At the r²SCAN level, the (100) facet of tetragonal La₁₀S₁₉ (P4₂/n) (top layer S, then La₂S₂) shows an isotropic part of the surface stress tensor (positive for tension) of 0.4 N/m.

At the r²SCAN level, the (001) facet of orthorhombic CaPd₅P₂ (Immm) (top layer half a plane of CaPd, then 2 Pd) shows an isotropic part of the surface stress tensor (positive for tension) of 0.6 N/m.